Computed values

Calculations on FeTiO₃ (Amm2) with HSE06 (remark: doubtful) yield a calculated energy gap of 1.45 eV.

With HISS, we obtain for AlCuRh₂ (Fm3̄m) a calculated energy gap of 0.00 eV.

Calculations on Ir₂VTaO₈ (Immm) (-1% (001) biaxial strain) with HSE06 yield a calculated energy gap of 0.00 eV.

With r2SCAN0, we obtain for CdCaBaS₃ (Cmcm) a calculated energy gap of 4.21 eV.

Experiment gives HgO (Pnma) a band gap of 2.15 eV (300 K). With GW (G0W0 from r2SCAN), we obtain for montroydite (mercury(II) oxide) (Pnma) a calculated energy gap of 2.67 eV.

With GAM, we obtain for PtCo₄ (Immm) (cell parameters taken from Co₄Ni) a calculated energy gap of 0.00 eV.

With DD-RSH-CAM, we obtain for ScAsSe₃ (P2₁/m) a calculated energy gap of 1.27 eV.

Calculations on Ra₄TeSeF₄ (Cmmm) with HSE06 yield a calculated energy gap of 3.41 eV.